FeSb (No. 63) (-2.4% biaxial strain parallel to (001)) was studied in GGA-PBEsol (remark: doubtful), where its energy relative to the unstrained structure equals 13.93 meV/atom.